Simulation summary

Within r²SCAN+rVV10, the etch step (*O)SiF3 + HCl(g) → *OH + SiClF3(g) (HCl breaking the last Si-O back bond; once the site has reacted with 2 HF) on amorphous SiO2 surface with an OH density of 4.1 nm⁻² (at a site where one Si atom starts bonded to F at 1.56, F at 1.57, F at 1.57, O at 1.60 Å, 1.45 nm² cell) (remark: one patch of a glass that a learned potential made; one site of one small amorphous model; the surface is metastable, as it has a lower form) is found to have a ZPE correction to Ea (from the adsorbed state) of 0.01 eV, a ΔZPE of the transition state relative to the separated reactants of 0.06 eV, a ZPVE correction to the adsorption energy before reaction of 0.05 eV and a zero-point energy correction to the reaction energy, from separated reactants to separated products of 0.11 eV.
Within r²SCAN+rVV10, the etch step H(g) → H (on its neighbour Si), with the surface's Si-Si parted (the first reaction of H• near the Si-Si back bond of (*Si)2(*SiCl)SiCl) on (2×1)-reconstructed Si(100) carrying one Cl on every dimer atom (1.18 nm² cell) (remark: the saddle may be that of another motion) is found to have a ZPE correction to Ea (from the adsorbed state) of 0.01 eV and a ΔZPE of the transition state relative to the separated reactants of 0.04 eV.
The etch step F2(g) → F (on a further Ge) + F (on its neighbour Ge and a further Ge), with the surface's Ge-Ge parted (the first reaction of F2 near the Si-Ge back bond of (*Ge)2SiF2; once the site has reacted with 1 F2) on Si0.5Ge0.5(100)-2×1 capped with one F per dimer atom (at a site where one Ge atom starts bonded to Si at 2.37, Ge at 2.43, Ge at 2.44, Ge at 2.44 Å, 1.22 nm² cell) was studied in r²SCAN+rVV10 (remark: one random arrangement of the alloy), where its ZPE correction to Ea (from the adsorbed state) equals -0.02 eV, its ΔZPE of the transition state relative to the separated reactants equals 0.01 eV, its ZPVE correction to the adsorption energy before reaction equals 0.02 eV and its ZPVE correction to ΔE_rxn (product relative to separated reactants) equals 0.03 eV.
The reaction SiH3* + H* → SiH2* + H2(g) (elimination from an adsorbed fragment; the group's H leaves with the other site's H) at the two atoms of one dimer (Ge-SiH3 and Ge-H) on otherwise H-covered Ge(001) with a (2×1) reconstruction (2.56 nm² cell) was studied in r²SCAN+rVV10, where its ZPE correction to the barrier equals -0.15 eV.